Calculated properties

InAl3P4 (P-43m), Ca on Al's site, an ordered alloy by DFT-HSE06 (remark: not converged with the cell's size; not checked against measurements) → zero phonon line (electron capture at charge 0) 2.05 eV, relaxation energy (electron capture at charge 0) 0.27 eV, mean phonon energy (electron capture at charge 0) 33 meV, lower bound on the Huang Rhys factor (electron capture at charge 0) 8.1, classical barrier to nonradiative capture (electron capture at charge 0) 2.93 eV, emission peak if radiative (electron capture at charge 0) 1.78 eV
ceria (CeO2) (Fm-3m), Ag at an interstitial site by r2SCAN with HSE06 band edges (remark: a lower state may be missing) → zero phonon line (electron capture at charge +2) 2.65 eV, relaxation energy (electron capture at charge +2) 0.57 eV, mean phonon energy (electron capture at charge +2) 47 meV, lower bound on the Huang Rhys factor (electron capture at charge +2) 12.2, classical barrier to nonradiative capture (electron capture at charge +2) 1.90 eV, emission width at 300 K (electron capture at charge +2) 0.45 eV
macedonite (lead titanate), Re on the Ti site by DFT-HSE06 → zero phonon line (hole capture at charge +1) 1.67 eV, relaxation energy (hole capture at charge +1) 0.92 eV, mean phonon energy (hole capture at charge +1) 85 meV, lower bound on the Huang Rhys factor (hole capture at charge +1) 10.8, classical barrier to nonradiative capture (hole capture at charge +1) 0.15 eV, emission peak if radiative (hole capture at charge +1) 0.75 eV
Al4Sb3As (P-43m), interstitial Ru, an ordered alloy by r2SCAN+rVV10 with HSE06 band edges (remark: a lower state may be missing) → zero phonon line (hole capture at charge 0) 0.74 eV, relaxation energy (hole capture at charge 0) 0.12 eV, mean phonon energy (hole capture at charge 0) 26 meV, lower bound on the Huang Rhys factor (hole capture at charge 0) 4.4, classical barrier to nonradiative capture (hole capture at charge 0) 0.84 eV, emission width at 300 K (hole capture at charge 0) 0.19 eV
ordered Hf0.5Zr0.5O2 (Cmmm), Li at an interstitial site by r2SCAN with HSE06 band edges + a polaron self-interaction correction (remark: the carriers may be the host's own; a lower state may be missing) → zero phonon line (hole capture at charge 0) 4.76 eV, relaxation energy (hole capture at charge 0) 0.86 eV, mean phonon energy (hole capture at charge 0) 79 meV, lower bound on the Huang Rhys factor (hole capture at charge 0) 10.9, classical barrier to nonradiative capture (hole capture at charge 0) 4.41 eV, emission width at 300 K (hole capture at charge 0) 0.64 eV
luzonite Ga0.75Al0.25As, W on the Al site, chemically ordered alloy by DD-RSH-CAM → zero phonon line (hole capture at charge 0) 1.09 eV, relaxation energy (hole capture at charge 0) 0.07 eV, emission peak if radiative (hole capture at charge 0) 1.03 eV, emission width at 300 K (hole capture at charge 0) 0.14 eV
cubic ordered Mg0.125Zn0.875Se (F-43m), Ru on the Mg site, chemically ordered alloy by DFT-HSE06 → zero phonon line (hole capture at charge -1) 1.95 eV, relaxation energy (hole capture at charge -1) 0.17 eV, emission peak if radiative (hole capture at charge -1) 1.78 eV, emission width at 300 K (hole capture at charge -1) 0.22 eV
gallium phosphide, Pt on the Ga site by DD-RSH-CAM → zero phonon line (electron capture at charge 0) 1.43 eV, relaxation energy (electron capture at charge 0) 0.15 eV, mean phonon energy (electron capture at charge 0) 36 meV, lower bound on the Huang Rhys factor (electron capture at charge 0) 4.2, classical barrier to nonradiative capture (electron capture at charge 0) 2.67 eV, emission peak if radiative (electron capture at charge 0) 1.28 eV
HfSiO4 (I41/amd), Fe on Si's site by DFT-HSE06 (remark: this method missed its lab check on levels) → zero phonon line (hole capture at charge -2) 5.21 eV, relaxation energy (hole capture at charge -2) 1.01 eV, mean phonon energy (hole capture at charge -2) 89 meV, lower bound on the Huang Rhys factor (hole capture at charge -2) 11.3, classical barrier to nonradiative capture (hole capture at charge -2) 4.38 eV, emission peak if radiative (hole capture at charge -2) 4.20 eV
MgAl2O4 spinel (Fd-3m), interstitial Ti by DD-RSH-CAM (remark: a lower state may be missing; this method missed its lab check on levels) → zero phonon line (hole capture at charge +2) 5.52 eV, relaxation energy (hole capture at charge +2) 1.51 eV, mean phonon energy (hole capture at charge +2) 87 meV, lower bound on the Huang Rhys factor (hole capture at charge +2) 17.2, classical barrier to nonradiative capture (hole capture at charge +2) 2.67 eV, emission peak if radiative (hole capture at charge +2) 4.01 eV
diamond-cubic Ge (Fd-3m), Ti on Ge's site by r2SCAN with HSE06 band edges (remark: an unsure finite-size correction; this method missed its lab check on levels) → zero phonon line (hole capture at charge -1) 0.55 eV, relaxation energy (hole capture at charge -1) 0.02 eV, emission width at 300 K (hole capture at charge -1) 0.08 eV
Aurivillius-phase strontium bismuth tantalate (Cmc2_1), Ce on the Sr site by r2SCAN with HSE06 band edges (remark: not checked against measurements) → zero phonon line (hole capture at charge +1) 2.13 eV, relaxation energy (hole capture at charge +1) 0.80 eV, mean phonon energy (hole capture at charge +1) 58 meV, lower bound on the Huang Rhys factor (hole capture at charge +1) 13.6, classical barrier to nonradiative capture (hole capture at charge +1) 0.56 eV, emission width at 300 K (hole capture at charge +1) 0.56 eV